First-principles data

Q: What does PET-MAD-S 1.6+D3(BJ) (machine-learned potential) give for tetragonal Cd2RbCsP2 (space group P4mm, #99) ((001) biaxial strain, ε = +0.8%) (remark: without LO-TO splitting)?
A: The top optical phonon is 242 cm-1.